Compound; Symmetry; System; Functional; Remark; Result
NiSb7Te6; Cm; far pair; SOGGA; doubtful; pair interaction energy E_int (negative values indicate attraction) -0.519 eV
Zn6S3Se2Te; P3m1, #156; Va_{Zn}^0 (site 6 of 6), 36-atom supercell, referenced to the pure elements; vdW-DF3-opt1; doubtful: it includes the strain energy of another functional's geometry; energy of formation 3.26 eV